Within GGA-PBEsol, SrCu2Zn (R-3m) is found to have a θ_D^el of 256.5 K.
tetragonal V2MoMn (P4/mmm, No. 123) was studied in vdW-DF2, where its D(E) averaged from about 0.4 eV below to about 0.4 eV above E_F equals 0.768 states/eV per atom.
Within PBEsol+SOC, tetragonal MgFeGa (I4mm, No. 107) (remark: not the ground state) is found to have a magnetic moment of 0.20 μ_B/atom.
Within PET-OMat-S (machine-learned potential), hexagonal YCu2Al3 (P6/mmm, No. 191) is found to have a G_VRH of 63.88 GPa, an isotropic Young's modulus in the Voigt–Reuss–Hill (VRH) scheme of 156.3 GPa, an elastic tensor component C11 of 161.9 GPa, an elastic tensor component C12 of 45.36 GPa, an elastic tensor component C13 of 61.92 GPa and an elastic tensor component C33 of 192.0 GPa.
Within GGA-PBEsol, CsKLi2Te2 (P-3m1) is found to have a bulk modulus of 19 GPa.
Within r²SCAN+SOC, TaIr2Cu (Immm) is found to have a D(E) averaged from about 0.4 eV below to about 0.4 eV above E_F of 0.527 states/eV per atom.
Within HSE06, monoclinic SrGe4O9 (C2, No. 5) is found to have a calculated minimum direct band gap of 5.037 eV, a G_VRH of 57.15 GPa, an isotropic Young's modulus in the Voigt–Reuss–Hill (VRH) scheme of 148.8 GPa, a VRH Poisson's ratio of 0.302, a longitudinal sound velocity v_l (polycrystalline) of 6.390 km/s and a speed of sound (shear waves, polycrystal) of 3.405 km/s.
cubic SrInO3 (Pm-3m, No. 221) was studied in GGA-PBEsol, where its D(E) averaged from about 0.4 eV below to about 0.4 eV above E_F equals 0.749 states/eV per atom and its maximum phonon frequency at Γ (simulation cell) equals 704.1 cm^-1.